Simulation summary

adsorbed HCO on Ru(0001) (cyclopentadienyl precoverage 1.3 nm⁻²), 1.59 nm² surface supercell; rev-vdW-DF2 (remark: this method missed its lab check on clean surfaces; an adsorbed state may be short-lived; the clean surface's cell may differ in width); change in adsorption energy from the clean surface (positive if weaker) -0.01 eV
Si<sub>2</sub>H<sub>6</sub> adsorption on NiSi(111) terminated by both Ni and Si, bearing 1.9 preadsorbed ethylcyclopentadienyl ligands per nm², 1.54 nm² surface supercell; rev-vdW-DF2 (remark: this method missed its lab check on clean surfaces; an adsorbed state may be short-lived; the clean surface's cell may differ in width; it binds differently on the clean surface); change in adsorption energy from the clean surface (positive if weaker) -0.01 eV
atomic hydrogen bound to Ir(211) in the presence of 2.2 preadsorbed acac ligands per nm², 1.82 nm² cell, acac: acetylacetonate; rev-vdW-DF2 (remark: this method missed its lab check on clean surfaces; the clean surface's cell may differ in width); change in adsorption energy from the clean surface (positive if weaker) 0.30 eV
SiH<sub>3</sub>N(CH<sub>3</sub>)<sub>2</sub> adsorbed on Co/Si-terminated CoSi(100) precovered with 0.6 iPr-dad per nm², 1.56 nm² cell, iPr-dad: 1,4-diisopropyl-1,4-diazabutadiene; RPBE//rev-vdW-DF2 (remark: the same calculation in rev-vdW-DF2 missed its lab check on clean surfaces; it may split as it lands; an adsorbed state may be short-lived; the clean surface's cell may differ in width); change in adsorption energy from the clean surface (positive if weaker) 0.35 eV
Al(N(CH3)2)3 adsorbed on Al/Sc-terminated Al3Sc(111) precovered with 7.9 Br per nm², 2.03 nm² surface supercell; RPBE//rev-vdW-DF2 (remark: the same calculation in rev-vdW-DF2 missed its lab check on clean surfaces; it binds differently on the clean surface); change in adsorption energy from the clean surface (positive if weaker) 0.76 eV
Al(C2H5)3 adsorbed on Al-terminated γ-TiAl(110) precovered with 8.8 CH3 per nm², 1.37 nm² surface supercell; r²SCAN+rVV10//rev-vdW-DF2 (remark: the same calculation in rev-vdW-DF2 missed its lab check on clean surfaces; the surface itself rearranges; an adsorbed state may be short-lived; it may split as it lands; the layer has a lower arrangement that the search missed; the search may have missed a lower arrangement of the layer; may include a further rebuilding of the surface; the layer is metastable; the slab's lower magnetic state isn't used; it binds differently on the clean surface); change in adsorption energy from the clean surface (positive if weaker) 0.31 eV
(CH₃)₂NNH₂ adsorbate on the Rh(111) slab with a pre-existing adlayer of 1.9 Cp rings/nm², surface cell area 1.57 nm²; optB88-vdW//rev-vdW-DF2 (remark: the same calculation in rev-vdW-DF2 missed its lab check on clean surfaces; the clean surface's cell may differ in width); change in adsorption energy from the clean surface (positive if weaker) 0.37 eV
adsorbed MoCl<sub>5</sub> on Si-terminated Mo<sub>3</sub>Si(110) carrying 7.4 pre-adsorbed Cl per nm², 1.35 nm² surface supercell; RPBE//rev-vdW-DF2 (remark: the same calculation in rev-vdW-DF2 missed its lab check on clean surfaces; the layer rearranges into a higher form than its reference, and a lower one may exist; it may split as it lands; it binds differently on the clean surface); change in adsorption energy from the clean surface (positive if weaker) 2.63 eV